Computed values

Within PBEsol in Quantum ESPRESSO on r2SCAN+rVV10 geometries, a short-circuited SrVO3(001)/ZrO2(001)/SrVO3(001) capacitor with a polar Pca2_1 film and SrO-terminated electrodes (film of 8 cation planes, cubic perovskite SrVO3 strained to match the film, sharp interfaces with a single domain, polarization referenced to cubic fluorite) (remark: the same calculation in HSE06 missed its lab check; the electrode is strained by up to 6.3%; sensitive to spin) is found to have a Schottky barrier for electrons ΦBn (P away from the contact) of 1.19 eV, an n-type Schottky barrier with polarisation pointing towards the interface of 1.76 eV, a Schottky barrier for holes ΦBp (P away from the contact) of 2.65 eV and a depth of the valence-band maximum below the electrode Fermi level (P toward the interface) of 2.08 eV.
a Pca2_1 Hf0.5Zr0.5O2(001) ferroelectric capacitor with RuAl(110) top and bottom electrodes in short circuit (8 cation planes thick, ordered alloy, CsCl-type RuAl strained to fit the film, abrupt single-domain model, polarization counted from cubic fluorite, with 1/2 O removed and 1/2 N added for each outermost cation at its top interface, polarized toward the top interface) was studied in r2SCAN+rVV10 (remark: the same calculation in HSE06 missed its lab check), where its Schottky barrier for electrons ΦBn (P away from the contact) equals 1.63 eV, its n-type Schottky barrier with polarisation pointing towards the interface equals 1.66 eV, its Schottky barrier for holes ΦBp (P away from the contact) equals 2.98 eV and its depth of the valence-band maximum below the electrode Fermi level (P toward the interface) equals 2.95 eV.
a wurtzite Al0.67Sc0.33N(0001) film sandwiched between Ti-terminated TiN(111) electrodes under short-circuit conditions (8 cation planes thick, ordered alloy with zigzag chains of the rarer cation, rock-salt TiN strained to fit the film, abrupt single-domain model, with Hf in place of all the outermost cations at its top interface, polarized toward the top interface) was studied in RPBE on r2SCAN+rVV10 geometries (remark: the same calculation in HSE06 missed its lab check; the electrode is strained by up to 5.6%), where its Schottky barrier for electrons ΦBn (P away from the contact) equals 0.43 eV, its n-type Schottky barrier with polarisation pointing towards the interface equals 0.79 eV, its Schottky barrier for holes ΦBp (P away from the contact) equals 2.48 eV and its depth of the valence-band maximum below the electrode Fermi level (P toward the interface) equals 2.12 eV.
Within spin-polarized r2SCAN+rVV10 on geometries relaxed without spin, the Pt(111)/w-Al0.67Sc0.33N(0001)/Pt(111) capacitor in short circuit (8 cation planes thick, ordered alloy (minority cations in zigzag chains), epitaxially strained fcc Pt, ideally abrupt interfaces, single polar domain, Ti as the top electrode's first atomic plane, P down, away from the top interface) (remark: the same calculation in HSE06 missed its lab check; an electrode reconstructed) is found to have a Schottky barrier for electrons ΦBn (P away from the contact) of 0.54 eV, an n-type Schottky barrier with polarisation pointing towards the interface of 2.28 eV, a Schottky barrier for holes ΦBp (P away from the contact) of 2.87 eV and a depth of the valence-band maximum below the electrode Fermi level (P toward the interface) of 1.14 eV.
(001)-oriented polar orthorhombic ZrO2 (space group Pca2_1) between short-circuited titanium-terminated TiN(111) electrodes (8 cation planes thick, rock-salt TiN strained to fit the film, abrupt single-domain model, polarization counted from cubic fluorite, with 1/2 O removed for each outermost cation at its top interface, polarized toward the top interface) was studied in LDA on r2SCAN+rVV10 geometries (remark: the same calculation in HSE06 missed its lab check; a band edge is near the Fermi level in r2SCAN+rVV10, so carriers may spill into the film; electrons in the film probably pin an interface's barrier), where its Schottky barrier for electrons ΦBn (P away from the contact) equals 0.71 eV, its n-type Schottky barrier with polarisation pointing towards the interface equals 0.24 eV, its Schottky barrier for holes ΦBp (P away from the contact) equals 3.11 eV and its depth of the valence-band maximum below the electrode Fermi level (P toward the interface) equals 3.59 eV.